DFT results

According to r²SCAN, Sc2CuAgSn2S6 (Cm) ([100] axis strained uniaxially by +1%) has an atomic volume of 21.8 Å^3/atom.
At the PET-MAD-S 1.6 (machine-learned potential) level, Zr2LiAu (P4/mmm) (remark: doubtful: it relaxed to a cell whose proportions differ from the given one's by over 8%) shows an enthalpy of formation of -0.25 eV/atom.
At the DFT-LDA level, MgIn2 (C2/c) shows a DOS within ~0.2 eV of EF of 0.437 states/eV per atom.
According to HSE, Ta2VCo2Cu (C2/m) has a Debye temperature from elastic wave velocities of 402.8 K.
At the MS2 level, SrAgNiZn (R3m) shows a computed band gap of 0.00 eV.
At the DFT-LDA level, MnPtBr6 (R-3) shows a maximum spin magnetic moment on a single atom of 4.122 μ_B.
According to HSE, RuIr2 (Cmcm) (remark: doubtful: it includes the strain energy of another functional's geometry) has an enthalpy of formation of 0.01 eV/atom.
At the r²SCAN level, InGa3P2Sb2 (P3m1) shows an enthalpy of formation of -0.27 eV/atom.
At the RS-DDH level, Lu2S3 (R-3) shows a computed Eg^dir of 3.963 eV.
At the r2SCAN+D3(BJ)-ATM level, ordered In0.75Ga0.25Se (R3m) shows an atomic volume of 28.5 Å^3/atom.
According to GGA-PBEsol, Rh5Zn (P4/mmm) ((001) biaxial strain, ε = +2.4%) has a softest optical mode frequency at q = 0 (negative if unstable) of 95.23 cm-1.
At the rVV10 level, Au2P2SeS3 (P1) shows a maximum zone-centre vibrational frequency of the computational cell of 609.5 cm-1 and an excess enthalpy over a mechanical mixture of Cm AuPS2 and Cm AuPSe2 of 11.59 meV/atom.
According to PBEsol on HSE06 bands + SOC, wurtzite AlP (P6_3mc) ((0001) biaxial strain, ε = +2%) has a directionally averaged electron mobility at 300 K of 298.0 cm2/V·s, an average electron mobility μe parallel to the strain plane at 300 K of 384.7 cm2/V·s, an out-of-plane electron mobility at 300 K under in-plane strain of 124.5 cm2/V·s, a μp at 300 K (isotropic average) of 180.6 cm2/V·s, an average μh in the strain plane at 300 K of 94.20 cm2/V·s and a μp normal to the strained plane at 300 K of 353.3 cm2/V·s. As measured, unstrained AlP (zincblende, F-43m) has an electron mobility of 80 cm²/(V s) (300 K, high purity).
At the r²SCAN level, NaAlGeO4 (I-4) shows an electron band mass of 0.45 m₀.
According to HISS, CaMgAgLa (Imm2) has a computed band gap of 0.00 eV.
According to HISS, Li2PbGeCl6 (R3) has a Debye temperature from elastic wave velocities of 157.8 K.